First-principles data

ordered CaHf<sub>0.5</sub>Zr<sub>0.5</sub>Sb<sub>0.5</sub>P<sub>1.5</sub> (space group Pm, No. 6), biaxial ε<sub>∥</sub> = -1%, (001) plane by HSE03+SOC -> mean density of states in a window of roughly ±0.2 eV centred on E<sub>F</sub> 0.126 states/eV per atom, ΔE vs. the undeformed cell 2.043 meV atom⁻¹, mean in-plane stress (negative in compression) -1.437 GPa
Nb<sub>4</sub>GaSiN<sub>2</sub> (space group P-6m2, No. 187) by DFT (PBEsol) -> mean density of states in a window of roughly ±0.2 eV centred on E<sub>F</sub> 0.436 states/eV per atom, Voigt–Reuss–Hill shear modulus 93.33 GPa, E<sub>Hill</sub> 243.3 GPa, elastic stiffness coefficient c<sub>11</sub> 286.1 GPa, elastic stiffness coefficient c<sub>12</sub> 141.7 GPa, elastic stiffness coefficient c<sub>13</sub> 177.3 GPa
WO<sub>2</sub> (space group Fm-3m, No. 225), pressurized to 15 GPa by mBEEF -> mean density of states in a window of roughly ±0.2 eV centred on E<sub>F</sub> 1.420 states/eV per atom, mean Fermi speed 2.086 10⁵ m/s
Zr2PdAl2 (space group P4/mbm) by r²SCAN+rVV10 -> mean density of states in a window of roughly ±0.2 eV centred on E<sub>F</sub> 0.393 states/eV per atom
Nb<sub>2</sub>Ni (space group I4/mcm, No. 140), (100) in-plane biaxial strain of +2.4%, no out-of-plane cell relaxation by LAK -> mean density of states in a window of roughly ±0.2 eV centred on E<sub>F</sub> 1.057 states/eV per atom
PtPdNi<sub>2</sub>Si<sub>2</sub> (space group P4mm, No. 99), uniaxial strain ∥ [001]: -1.6% by DFT (r2SCAN) -> mean density of states in a window of roughly ±0.2 eV centred on E<sub>F</sub> 0.139 states/eV per atom, orientationally averaged unscreened plasma frequency 3.733 eV, ab-plane unscreened plasma frequency 3.865 eV, intraband plasma frequency ω<sub>p</sub> (E ∥ c) 3.452 eV, ρ<sub>0λ</sub> averaged over transport directions 26.47 10⁻¹⁶ Ω m², bulk resistivity × MFP, basal plane 24.68 10⁻¹⁶ Ω m²
MoReSi (space group P-62m, No. 189) by DFT (r2SCAN) -> mean density of states in a window of roughly ±0.2 eV centred on E<sub>F</sub> 0.501 states/eV per atom
Cu2GeTe3 (space group Imm2) by hybrid DFT (HSE06) -> mean density of states in a window of roughly ±0.2 eV centred on E<sub>F</sub> 0.072 states/eV per atom
Sc2ZnIn (space group Fm-3m) by hybrid DFT (HSE06) -> mean density of states in a window of roughly ±0.2 eV centred on E<sub>F</sub> 0.523 states/eV per atom, mean Fermi speed 4.191 10⁵ m/s
Zr3Co (space group Cmcm), +0.75% shear strain between [010] and [001] by r²SCAN+SOC -> mean density of states in a window of roughly ±0.2 eV centred on E<sub>F</sub> 1.169 states/eV per atom
MgScCu2 (space group Fm-3m), -1% biaxial strain in the (111) plane by DFT (r2SCAN) -> mean density of states in a window of roughly ±0.2 eV centred on E<sub>F</sub> 0.615 states/eV per atom, mean Fermi speed 5.407 10⁵ m/s, ΔE vs. the undeformed cell 1.897 meV atom⁻¹, mean in-plane stress (negative in compression) -1.909 GPa
NiCu<sub>2</sub>Sn<sub>2</sub> (space group P-6m2, No. 187), strained +1.2% in shear between [1-100] and [0001] by DFT (LDA) -> mean density of states in a window of roughly ±0.2 eV centred on E<sub>F</sub> 0.260 states/eV per atom, ΔE vs. the undeformed cell 0.393 meV atom⁻¹, shearing stress (τ) 0.644 GPa
LaLuP<sub>2</sub> (space group P4/mmm, No. 123) by DFT (LDA) -> mean density of states in a window of roughly ±0.2 eV centred on E<sub>F</sub> 0.127 states/eV per atom
RuRh<sub>2</sub>Pt (space group I-4m2, No. 119) by mBEEF -> mean density of states in a window of roughly ±0.2 eV centred on E<sub>F</sub> 1.101 states/eV per atom, mean Fermi speed 4.732 10⁵ m/s
MnAg<sub>2</sub> (space group P4/nmm, No. 129) by OFR2 (remark: not the ground state) -> mean density of states in a window of roughly ±0.2 eV centred on E<sub>F</sub> 0.394 states/eV per atom, max. atomic spin moment m<sub>s</sub> 3.458 μB
CdPb<sub>3</sub>Te<sub>4</sub> (space group Pmm2, No. 25), lattice fixed to that of CdHg<sub>3</sub>Te<sub>4</sub> by DFT (PBEsol) -> mean density of states in a window of roughly ±0.2 eV centred on E<sub>F</sub> 0.462 states/eV per atom
OsIr<sub>3</sub> (space group Cmmm, No. 65) by DFT (PBEsol) -> mean density of states in a window of roughly ±0.2 eV centred on E<sub>F</sub> 0.828 states/eV per atom, mean Fermi speed 6.746 10⁵ m/s, orientationally averaged unscreened plasma frequency 9.386 eV, ρ<sub>0λ</sub> averaged over transport directions 4.300 10⁻¹⁶ Ω m²
InAlBAs3 (space group P3m1) by DFT (PBEsol) -> mean density of states in a window of roughly ±0.2 eV centred on E<sub>F</sub> 0.055 states/eV per atom, Voigt–Reuss–Hill shear modulus 36.25 GPa, E<sub>Hill</sub> 93.34 GPa, elastic stiffness coefficient c<sub>11</sub> 112.3 GPa, elastic stiffness coefficient c<sub>12</sub> 46.30 GPa, elastic stiffness coefficient c<sub>13</sub> 43.13 GPa
Rh<sub>2</sub>CuAl (space group P4/mmm, No. 123) by WC -> mean density of states in a window of roughly ±0.2 eV centred on E<sub>F</sub> 0.996 states/eV per atom, mean Fermi speed 2.837 10⁵ m/s
CaLuS<sub>2</sub> (space group P6<sub>3</sub>/mmc, No. 194) by mBEEF -> mean density of states in a window of roughly ±0.2 eV centred on E<sub>F</sub> 0.347 states/eV per atom
YO2 (space group P-1) by optB88-vdW -> mean density of states in a window of roughly ±0.2 eV centred on E<sub>F</sub> 0.592 states/eV per atom
cubic ZrN, uniaxial strain ∥ [111]: +1.5% by hybrid DFT (HSE06) -> mean density of states in a window of roughly ±0.2 eV centred on E<sub>F</sub> 0.285 states/eV per atom, mean Fermi speed 11.62 10⁵ m/s
ScCo<sub>4</sub>Zn (space group F-43m, No. 216), uniaxial strain ∥ [111]: +3% by hybrid DFT (HSE06) -> mean density of states in a window of roughly ±0.2 eV centred on E<sub>F</sub> 0.372 states/eV per atom, DOS spin polarization near E<sub>F</sub> 16.47 %, max. atomic spin moment m<sub>s</sub> 1.988 μB, ΔE vs. the undeformed cell 5.445 meV atom⁻¹, longitudinal stress in uniaxial tension (+) or compression (−) 4.205 GPa
WTa3C4 (space group Amm2) by hybrid DFT (HSE06) -> mean density of states in a window of roughly ±0.2 eV centred on E<sub>F</sub> 0.350 states/eV per atom
SrPt<sub>2</sub>ZnCd (space group I-4m2, No. 119) by M06-SX -> mean density of states in a window of roughly ±0.2 eV centred on E<sub>F</sub> 0.281 states/eV per atom
BaAu<sub>2</sub>Ge<sub>2</sub> (space group I4/mmm, No. 139) by hybrid DFT (HSE06) -> mean density of states in a window of roughly ±0.2 eV centred on E<sub>F</sub> 0.308 states/eV per atom
FePd2Cu (space group P4/mmm), -0.75% uniaxial strain along [001] by HISS (remark: doubtful: it relaxed to a cell whose proportions differ from the given one's by over 8%) -> mean density of states in a window of roughly ±0.2 eV centred on E<sub>F</sub> 0.204 states/eV per atom, DOS spin polarization near E<sub>F</sub> -13.05 %, max. atomic spin moment m<sub>s</sub> 3.636 μB, longitudinal stress in uniaxial tension (+) or compression (−) 2.664 GPa
HfV4 (space group C2/m), on the lattice of HfNb4 by rev-vdW-DF2 -> mean density of states in a window of roughly ±0.2 eV centred on E<sub>F</sub> 1.888 states/eV per atom
YSc<sub>2</sub>GaN (space group P4/mmm, No. 123) by AM05 -> mean density of states in a window of roughly ±0.2 eV centred on E<sub>F</sub> 0.429 states/eV per atom
Cs<sub>2</sub>KWF<sub>6</sub> (space group Fm-3m, No. 225) by DFT (PBEsol) -> mean density of states in a window of roughly ±0.2 eV centred on E<sub>F</sub> 1.609 states/eV per atom
Zr<sub>3</sub>Mo<sub>3</sub>C<sub>4</sub> (space group C2, No. 5) by optPBE-vdW -> mean density of states in a window of roughly ±0.2 eV centred on E<sub>F</sub> 0.557 states/eV per atom
In<sub>3</sub>NAs<sub>2</sub> (space group P3m1, No. 156), under uniaxial strain of +3% in the [0001] direction, other dimensions fixed by optB88-vdW -> mean density of states in a window of roughly ±0.2 eV centred on E<sub>F</sub> 0.152 states/eV per atom